Calculated properties

crystal; symmetry; system; method; remark; result
MgCdSSe; P3m1; -1.5% biaxial strain in the (0001) plane, other dimensions held; r²SCAN; -; "energy relative to the unstrained cell 5.022 meV/atom; mean in-plane stress, positive in tension -1.978 GPa"
LiMoOsGa; F-43m; -; PET-MAD-S 1.6 (machine-learned potential); -; bulk modulus 185 GPa
tetragonal ordered In2Sb0.5P0.5Bi; I-4, no. 82; +3% (001) biaxial strain, out-of-plane dimension fixed; GGA-PBEsol; -; lowest optical phonon at the zone centre (negative if imaginary) 34.00 cm⁻¹
tetragonal InAgMg2S4; I-42m, no. 121; -; r2SCAN+D4; -; "lowest optical phonon at the zone centre (negative if imaginary) 58.21 cm⁻¹; mean electronic relative permittivity 4.833; long-wavelength refractive index (mean over directions) 2.198; birefringence (extraordinary less ordinary index) -0.032"
monoclinic ordered LaAlSe1.5S0.5; Pm, no. 6; -; r²SCAN; doubtful; hole mass (harmonic mean over directions) 0.536 m_e
GaPS2Se2; C2; -; GGA-PBEsol; -; bulk modulus 23 GPa
trigonal WTi3C2As2; P3m1, no. 156; -; GGA-PBEsol; -; volume 13 Å³/atom
NiAs-type magnesium telluride; P63/mmc, no. 194; -1.5% biaxial strain parallel to (11-20); GGA-PBEsol; -; "lowest optical phonon at the zone centre (negative if imaginary) 97.18 cm⁻¹; mean electronic relative permittivity 9.073; long-wavelength refractive index (mean over directions) 3.012"